DFT results

At the anisotropic Eliashberg theory in r2SCAN level, trigonal Ru3Ti3AsP2 (No. 143) (spin-orbit: if heavy) shows a superconducting transition temperature from anisotropic Eliashberg theory in r2SCAN, including any correction for spin-orbit coupling of 24.1 K.
At the anisotropic Eliashberg theory in r2SCAN level, La2Y (I4/mmm) (spin-orbit: if heavy) (remark: relaxed again to a volume 9% larger than its try's) shows a superconducting transition temperature from anisotropic Eliashberg theory in r2SCAN, including any correction for spin-orbit coupling of 11.9 K.
According to anisotropic Eliashberg theory in r2SCAN, cubic Ni2NbZr3 (No. 227) (spin-orbit: if heavy) has a superconducting transition temperature from anisotropic Eliashberg theory in r2SCAN, including any correction for spin-orbit coupling of 11.9 K.
At the anisotropic Eliashberg theory in r2SCAN level, rhombohedral Be17Ti2 (No. 166) (spin-orbit: if heavy) shows a superconducting transition temperature from anisotropic Eliashberg theory in r2SCAN, including any correction for spin-orbit coupling of 0.0 K.